Calculated properties

## initially bare Ge(100), with buckled dimers (p(2×2)), then modified (added HCl: 0.8 per nm²), recoil ejection of GeCl from the surface, kick along the outward normal to the group GeCl as a whole, which has 3 Ge-Ge bonds to the surface and whose Ge lies 2.04 Å below the highest atom, 1.28 nm² cell at 0 K, one trajectory after a recoil of 6.716 eV
r2SCAN molecular dynamics results
greatest force pulling the GeCl back: 3.21 eV/Å
rise of the GeCl at the greatest force: 0.950 Å
angle of its flight from the normal (as the GeCl comes clear): 38 degrees
kinetic energy of its lateral motion (as the GeCl comes clear): 0.29 eV
kinetic energy of its rotation and vibration (as the GeCl comes clear): 0.11 eV
kinetic energy of the slab (as the GeCl comes clear): 0.44 eV